Computed values

intermetallic AgCuIn in No. 216
functional: revPBE
mean atomic volume: 21 Å3/atom

half-Heusler HfPdSn in F-43m
functional: B3PW91
computed electronic band gap: 1.1 eV

SrCu2Sb2 (strontium copper antimonide) in No. 164
functional: r2SCAN meta-GGA
N(E) within ~0.2 eV of E_F: 0.454 states/eV per atom

ScAgSn in F-43m
functional: DFT (PBEsol)
theoretical density: 6.801 g/cc
average distance from each atom to its closest neighbor: 2.782 Å
a: 6.425 Å
avg. NN distance at the Ag site (8 neighbors): 2.782 Å